r2SCAN with a full core hole gives an O atom (neighbours Zn at 1.94 Å (which has 4 O), Zn at 2.04 Å (4 O), In at 2.16 Å (5 O), In at 2.17 Å (6 O); 3.98 Å from the defect) at an O vacancy (charge 0; the missing O was bonded to 1 In, 1 Ga and 1 Zn; nearest metals Zn at 1.6 Å, Ga at 1.9 Å, In at 1.9 Å, Ga at 2.6 Å and Ga at 3.0 Å) in non-crystalline InGaZnO4 (1 eV broadening, energy scale calibrated to ZnO's measured peak) (remark: such values missed their lab check; a learned potential made the glass) an O K-edge onset energy (σ = 0.25 Mb) of 531.69 eV, a spectral centroid Ec of the oxygen K-edge absorption in the range 528 to 548 eV of 538.75 eV, an energy position of peak 1 of 3 in the O K-edge X-ray absorption near-edge structure of 533.8 eV, an O K-edge absorption peak energy (2nd of 3 peaks) of 537.6 eV and an energy of the 3rd of 3 peaks in the O K-edge XAS spectrum of 542.2 eV.